DFT results

| compound | symmetry | case | method | remark | result |
|---|---|---|---|---|---|
| D022 VAl3 | I4/mmm | rhodium-for-vanadium substitution (Rh_V), 1 in 9 | r²SCAN+SOC | doubtful: it includes the strain energy of another functional's geometry | substitutional energy -0.45 eV |
| Co3Ag | P-6m2 | - | PBEsol | - | atomic volume 12.1 Å³/atom |